According to GGA-PBEsol, As substituting for Si (next to 3 Pd, 1 Si and 5 Ti) in Ti2PdSi2 (space group C2/m) (1 in 12) has a substitution energy E_sub of 0.56 eV.

According to DFT-LDA, a Si-for-Al substitution (6-fold site) in Al₇Cu₂Sc₃ (space group C2/m) (substitution level 1/21) (remark: doubtful: it includes the strain energy of another functional's geometry) has a substitution energy E_sub of 0.02 eV.

According to r²SCAN, a Rb-for-K substitution in ZnNaK₂F₆ (space group I4/m) (substitution level 1/6) (remark: doubtful) has a substitution energy E_sub of -0.01 eV.

At the rVV10 level, a Fe-for-Nb substitution (site 2 of 2) in MoNb₂TaS₈ (space group P1) (substitution level 1/4) shows a substitution energy E_sub of 2.73 eV.

According to GGA-PBEsol, a Cd-for-Ga substitution (site 1 of 2) in Ga₆ScMg (space group P4/mmm) (substitution level 1/24) has a substitution energy E_sub of 0.28 eV.

According to r²SCAN+rVV10, a Nb-for-Ta substitution in Rh₆MnTa (space group P4/mmm) (substitution level 1/4) has a substitution energy E_sub of 0.24 eV.

According to PET-OMat-S (machine-learned potential), a Pb-for-Si substitution (8-fold site) in Nb₅Si₄ (space group P6₃/mcm) (substitution level 1/16) has a substitution energy E_sub of 3.95 eV.

At the r²SCAN level, a Mg-for-Sn substitution (next to 4 Ge) in Si₃Ge₂Sn (space group Cm) (substitution level 1/6) (remark: doubtful) shows a substitution energy E_sub of 0.79 eV.

At the GGA-PBEsol level, an O-for-F substitution (4-fold site) in MnKRb₂F₆ (space group I4/m) (substitution level 1/18) shows a substitution energy E_sub of 1.70 eV.

According to HSE, a Hg-for-Ag substitution (6-fold site) in Ag₂S (silver sulfide) (space group Cmcm) (substitution level 1/16) has a substitution energy E_sub of 1.19 eV.

According to MACE-MPA-0 (machine-learned potential), a Fe-for-Ni substitution in NiPt₇ (space group Fm-3m) (substitution level 1/4) has a substitution energy E_sub of -0.73 eV.

According to HSE, a C-for-O substitution in Zr₂O (space group P-3m1) (substitution level 1/9) has a substitution energy E_sub of 3.08 eV.

At the rev-vdW-DF2 level, a Br-for-S substitution (site 2 of 3) in AlPS₃Se (space group P1) (substitution level 1/18) (remark: doubtful: it includes the strain energy of another functional's geometry) shows a substitution energy E_sub of 0.58 eV.

At the PET-OMat-S (machine-learned potential) level, In substituting for Au (8-fold site) in Ca2Au3Zn4Sn (space group C222) (1 in 9) shows a substitution energy E_sub of 0.68 eV.

At the HSE level, Ta substituting for Hf in HfPt3Pd4 (space group C2/m) (1 in 4) shows a substitution energy E_sub of 1.17 eV.

At the r²SCAN+rVV10 level, an In-for-Pd substitution (11-fold site) in Pd₂Si (palladium silicide) (space group P31m) (substitution level 1/18) (remark: doubtful) shows a substitution energy E_sub of 1.55 eV.

According to r²SCAN+rVV10+SOC, an Ag-for-Pt substitution in CuPdPt₂Sc₄ (space group R-3m) (substitution level 1/8) (remark: doubtful: it includes the strain energy of another functional's geometry) has a substitution energy E_sub of 2.18 eV.

At the SOGGA level, a Ta-for-Sc substitution in Pt₂RhSc (space group P4/mmm) (substitution level 1/8) shows a substitution energy E_sub of 0.13 eV.

At the HSE level, a Mg-for-Zn substitution (10-fold site) in Zn₁₀Cu₂Zr (space group P-1) (substitution level 1/20) shows a substitution energy E_sub of 0.48 eV.

According to BEEF-vdW, W on a lattice site (site 2 of 3) in open-framework silicon (Si24) (substitution level 1/36) (remark: doubtful: it includes the strain energy of another functional's geometry) has a substitution energy E_sub of 3.75 eV.

At the AM05 level, a Sn-for-Al substitution in Al₄W₂Sc (space group I4/mmm) (substitution level 1/16) (remark: doubtful: it includes the strain energy of another functional's geometry) shows a substitution energy E_sub of 0.90 eV.

According to r²SCAN, a Sn-for-Ge substitution in Co₇Zr₄Ge₆ (space group Im-3m) (substitution level 1/12) has a substitution energy E_sub of 1.11 eV.

At the r²SCAN+rVV10 level, a Mn-for-Si substitution in epsilon-cobalt monosilicide (substitution level 1/16) shows a substitution energy E_sub of 1.12 eV.

According to r²SCAN, a Cd-for-Zn substitution (next to 3 In and 6 La) in InZnLa (space group P31m) (substitution level 1/9) has a substitution energy E_sub of 0.12 eV.

According to r²SCAN+D3(BJ), I substituting for Te in HfSTe (space group P-3m1) (1 in 8) has a substitution energy E_sub of -0.25 eV.

At the GGA-PBEsol level, a W-for-Mn substitution in GaFeMnCr (space group F-43m) (substitution level 1/8) shows a substitution energy E_sub of 1.52 eV.

At the PET-OMat-S (machine-learned potential) level, Sn substituting for Al in Ga3AlBAs5 (space group Imm2) (1 in 5) shows a substitution energy E_sub of 1.22 eV.

At the DFT-LDA level, a Li-for-B substitution in wurtzite boron phosphide (substitution level 1/24) (remark: doubtful: it includes the strain energy of another functional's geometry) shows a substitution energy E_sub of 3.55 eV.

According to MACE-MPA-0 (machine-learned potential), As substituting for S (site 1 of 2) in Cd5S3Se2 (space group Cm) (1 in 9) has a substitution energy E_sub of 1.37 eV.

At the r²SCAN level, a Hg-for-Ge substitution in ordered Sn₀.₂₅Ge₀.₇₅Te (space group R3m) (substitution level 1/12) shows a substitution energy E_sub of -0.07 eV.

At the DFT-LDA level, I substituting for Se in CaLa2Se4 (space group I-42d) (1 in 16) shows a substitution energy E_sub of 1.22 eV.

At the BEEF-vdW level, a Sb-for-Sn substitution in SnCd₃Te₄ (space group I-42m) (substitution level 1/4) (remark: doubtful: it includes the strain energy of another functional's geometry) shows a substitution energy E_sub of 1.20 eV.